First-principles data

| crystal | space group | case | functional | remark | result |
|---|---|---|---|---|---|
| AgAl (100) | C2/m | 12.2 Å thick film | PET-MAD-S 1.6 (machine-learned potential) | - | surface formation energy 1.12 J/m2 |
| TiCo | Cmcm | - | PBEsol | - | cell volume per atom 12.8 Å³/atom |
| In₇As₃Sb₄ | C2/m | point defect Sn_{In} (next to 1 As and 5 Sb), 1 out of 21 | rev-vdW-DF2 | doubtful: it includes the strain energy of another functional's geometry | ΔE_sub 0.03 eV |
| Zr₂NiAl₈ | P4/mmm | point defect Al_{Zr} (q = 0), 33-atom supercell, referenced to the pure elements | r2SCAN+SOC | - | ΔEf 2.40 eV |